{"formula": "Ta2NbSi6 (tantalum niobium silicide)", "sg": "C222", "xc": "PET-OMat-S (machine-learned potential)", "bulk modulus [GPa]": 178}